When the barium gold phosphide Ba6AuP3 [No. 11] is calculated with r2SCAN+rVV10, the electron effective mass at 9° from [101] is 0.51 m_e, the effective electron mass in the b direction is 0.89 m_e and the electron effective mass at 12° from [10−1] is 2.1 m_e. We ran r2SCAN+rVV10 on the rubidium yttrium copper bromide RbYCuBr6 [No. 1] and found that its effective electron mass in the b direction is 8.6 m_e and its electron effective mass along a direction 3° from [001] is 44 m_e. We ran r2SCAN+rVV10 on Zr6CBr12 [R-3] and found that its me* in the ab plane is 2.1 m_e and its electron effective mass me* along the c direction is 3.3 m_e. We ran r2SCAN+rVV10 on C4H3FN2O2 [P21/c] and found that its effective electron mass in the b direction is 3.1 m_e, its electron effective mass m* along a direction tilted 3° from the reciprocal axis a* is 3.6 m_e and its electron effective mass along a direction 3° from [001] is 13 m_e. When Ho2Ge2O7 pyrogermanate is calculated with DFT (r2SCAN), the me* in the ab plane is 0.50 m_e and the electron effective mass me* along the c direction is 0.37 m_e. When LaPuO2Te [I4mm] is calculated with DFT (r2SCAN), the me* in the ab plane is 2.4 m_e and the electron effective mass me* along the c direction is 24 m_e. When NaIn(CO3)2 [No. 148] is calculated with DFT (r2SCAN), the me* in the ab plane is 0.65 m_e and the electron effective mass me* along the c direction is 31 m_e. When BaCdScF7 [Cmcm] is calculated with DFT (r2SCAN), the me* along a is 0.65 m_e, the electron effective mass me* along the c direction is 0.68 m_e and the effective electron mass in the b direction is 0.91 m_e. We ran DFT (r2SCAN) on Pb5Zr3Ti2O15 [Cm] and found that its effective electron mass in the b direction is 1.2 m_e, its me* (3° from [100]) is 2.5 m_e and its me* (3° from c*) is 10 m_e. We ran r2SCAN+rVV10 on the magnesium tin chloride Mg3SnCl8 [No. 166] and found that its me* in the ab plane is 0.58 m_e and its electron effective mass me* along the c direction is 16 m_e. When the lanthanum magnesium oxide La2MgO4 [No. 139] is calculated with DFT (r2SCAN), the me* in the ab plane is 0.52 m_e and the electron effective mass me* along the c direction is 0.77 m_e. We ran r2SCAN+rVV10 on the rubidium manganese titanium sulfide Rb2MnTiS4 [No. 70] and found that its me* along a is 1.2 m_e and its effective electron mass in the b direction is 3.5 m_e. We ran r2SCAN+rVV10 on C10H10FNO3S [No. 2] and found that its effective electron mass in the b direction is 5.4 m_e, its electron effective mass at 8° from [10−1] is 25 m_e and its electron effective mass at 13° from [101] is 43 m_e. We ran r2SCAN+rVV10 on PuO2(NO3) [No. 44] and found that its me* along a is 3.6 m_e, its electron effective mass me* along the c direction is 3.7 m_e and its effective electron mass in the b direction is 7.9 m_e. When the magnesium technetium chloride MgTcCl6 [No. 12] is calculated with r2SCAN+rVV10, the [101]-direction electron mass is 0.80 m_e, the [10−1]-direction electron mass is 2.5 m_e and the effective electron mass in the b direction is 24 m_e. We ran DFT (r2SCAN) on the strontium yttrium niobium oxide Sr2YNbO6 [No. 12] and found that its effective electron mass in the b direction is 0.57 m_e, its electron effective mass me* along the c direction is 0.74 m_e and its effective electron mass along a* is 18 m_e. When the samarium tin sulfide Sm2SnS5 [No. 55] is calculated with DFT (r2SCAN), the electron effective mass me* along the c direction is 0.19 m_e, the effective electron mass in the b direction is 0.21 m_e and the me* along a is 0.36 m_e. We ran DFT (r2SCAN) on La2OSe2 [No. 14] and found that its effective electron mass in the b direction is 1.6 m_e, its electron effective mass me* along the c direction is 1.9 m_e and its effective electron mass along a* is 31 m_e. When CuAu-ordered In0.5Al0.5As [No. 115] is calculated with r2SCAN+rVV10, the me* in the ab plane is 0.084 m_e and the electron effective mass me* along the c direction is 0.16 m_e. We ran DFT (r2SCAN) on Rh2(SeO3)3 [No. 176] and found that its me* in the ab plane is 3.2 m_e and its electron effective mass me* along the c direction is 5.2 m_e. We ran DFT (r2SCAN) on the gallium titanium oxide Ga2TiO5 [No. 4] and found that its effective electron mass in the b direction is 2.1 m_e, its electron effective mass at 12° from [101] is 3.0 m_e and its electron effective mass at 8° from [10−1] is 4.1 m_e. When the rubidium thallium silver chloride RbTlAg2Cl4 [No. 23] is calculated with r2SCAN+rVV10, the effective electron mass in the b direction is 1.0 m_e, the me* along a is 1.1 m_e and the electron effective mass me* along the c direction is 1.1 m_e. When the potassium copper gold antimonide K4CuAuSb2 [No. 12] is calculated with r2SCAN+rVV10, the electron effective mass along a direction 2° from [001] is 0.20 m_e, the effective electron mass in the b direction is 0.75 m_e and the electron effective mass m* along a direction tilted 2° from the reciprocal axis a* is 0.88 m_e. When Y6C3SeS2 [C2/m] is calculated with DFT (r2SCAN), the electron effective mass at 18° from [10−1] is 0.24 m_e and the effective electron mass m*e (⊥ to that direction) is 0.18 m_e.